Computed values

Crystal & Symmetry & Method & ΔHf [eV per atom] \\
\hline
trigonal WMo₃S₇Se & P3m1 & r2SCAN+D3(BJ) & -1.0 \\